First-principles data

Meep, on r2SCAN predicts that AgCu4Zr (space group F-43m) has an extinction ratio of the wire-grid polariser at a wavelength of 248 nm of 28.3 dB and an optical transmission through the wire-grid polarizer (WGP) at 248 nm of 45 %. DFT (r2SCAN) gives Sc3P2S (space group Immm) an E_f of -1.90 eV atom⁻¹. hybrid DFT (HSE06) predicts that AlPSZn (space group Pmn21) has an atomic volume of 20.2 A^3/atom. DFT (r2SCAN) predicts that N2WZn (space group P63/mmc) has a κ_lat along the a axis at 300 K from the phonon Boltzmann equation in r2SCAN of 22.62 W m-1 K-1, a BTE-calculated b-direction phonon thermal conductivity κ_ph at 300 K in r2SCAN of 22.62 W m-1 K-1, a c-axis κ_lat at 300 K from first-principles Boltzmann transport (r²SCAN) of 6.90 W m-1 K-1, a phonon mean-free-path at a normalised accumulated thermal conductivity of 0.5 at 300 K (Peierls–Boltzmann equation, r²SCAN) of 20.8 nm, a direction-averaged phonon thermal conductivity of the isotopically pure crystal at 300 K from the Boltzmann transport equation with r2SCAN of 18.46 W m-1 K-1 and a fractional four-phonon contribution to the inverse lifetime of heat-carrying phonons at 300 K from Boltzmann transport theory at the r2SCAN level of 19.9 %.